First-principles data

[DFT-PBE] Mg2In2O5 (space group P63/mmc), +1% biaxial strain in the (11-20) plane: strain energy Es = 1.250 meV per atom, average in-plane stress (tensile positive) = 1.659 GPa
[DFT-PBE] A7 elemental antimony, +2.4% strain along the [0001] axis, no transverse cell relaxation: strain energy Es = 1.313 meV per atom, uniaxial stress (tension positive) = 0.771 GPa